Nb3Si2 (P4/mbm), Ga_Nb (4-fold site), 1 in 18 / PBEsol / energy of substitution 0.97 eV
Y4IrIn (F-43m), Pd_Ir, 1 in 4 / PBEsol / electronic DOS in a window of about ±0.4 eV centered on the Fermi energy 0.856 states/eV per atom
Sc5CN4 (I4/m), neutral N vacancy, 30-atom cell / TM (remark: doubtful: the average over energy may be far from the value at the Fermi level itself, and can even change the other way) / electronic DOS in a window of about ±0.4 eV centered on the Fermi energy 0.169 states/eV per atom
Mg3Zr4 (P63/m) / PBEsol / lowest q = 0 optical phonon frequency ν_opt (minus sign if imaginary) 70.59 cm⁻¹
YCuSTe (P21/c) / LDA / theoretical energy band gap 0.51 eV
NaNpCO5(100) (Pmn21), 9.7 Å film / PBEsol / mean NN distance 1.599 angstrom / z_max − z_min of the slab's atomic positions 9.999 angstrom / shortest interatomic distance 1.250 angstrom
AmCl3 (P63/m) / MVS / highest spin moment of any atom 5.947 Bohr magnetons
Ba3IrO6, (010)-oriented film, about 12 Å thick (on the ordered crystal's own axes), with Se for the outermost O / HSE06 (remark: doubtful) / theoretical energy band gap 0.21 eV
ThCo, (001) film, about 8 Å thick, with Pt for the outermost Co / PBEsol / workfunction 3.57 eV
V6CrOs3Ru2 (Immm) / PET-OMat-S (machine-learned potential) / incompressibility 255 GPa
UReB4(010) (Cmmm), 9.3 Å film / r2SCAN / theoretical energy band gap 0.00 eV
SrIn5 (F-43m), Sr_In[0] (6-fold site), 24-atom cell, In-rich / PBEsol (remark: doubtful) / ΔEf 0.91 eV
Rb3K2CuAs2 (R-3m) / PET-OMat-S (machine-learned potential) / incompressibility 16 GPa
MgCrGaS4 (Imma) / r2SCAN / theoretical largest eigenvalue gap in the neighborhood of the Fermi level 1.176 eV / theoretical energy gap between occupied and unoccupied states 1.176 eV
InGa3BP5(11-20) (R3m), 3.8 Å film / HISS (remark: doubtful: it includes the strain energy of another functional's geometry) / γ_surf 0.50 J/m²
hexagonal close-packed Ba(10-10), 7.5 Å film / PBEsol / γ_surf 0.39 J/m²